Simulation summary

the reaction CH2CHCCH2O* → CHCHCCH2O* + H* on Ru(10-11) by harmonic transition-state theory on optB88-vdW//rev-vdW-DF2 (remark: the same calculation in rev-vdW-DF2 missed its lab check on barriers) -> log10 of the forward rate constant in s⁻¹ at 200 °C 10.9, log10 of the forward rate constant in s⁻¹ at 300 °C 11.4, log10 of the forward rate constant in s⁻¹ at 400 °C 11.7, common logarithm of the rate constant of the back reaction in s⁻¹ per site, at 300 °C and unit coverages 8.4
surface reaction CH₃OH_ads → CH₃O_ads + H_ads on single-crystal Mo(111) by harmonic transition-state theory on optB88-vdW//rev-vdW-DF2 (remark: the same calculation in rev-vdW-DF2 missed its lab check on barriers) -> log10 of the forward rate constant in s⁻¹ at 200 °C 10.3, log10 of the forward rate constant in s⁻¹ at 300 °C 10.8, log10 of the forward rate constant in s⁻¹ at 400 °C 11.1, common logarithm of the rate constant of the back reaction in s⁻¹ per site, at 300 °C and unit coverages -0.2, log10 of the reactive sticking coefficient at 300 °C 0.0